DFT results

Formula; Symmetry; Functional; Result
Cr2CdC; #160; r2SCAN; enthalpy of formation 0.12 eV/atom
In3Al4As6Sb; #44; HSEsol; computed direct band gap 1.014 eV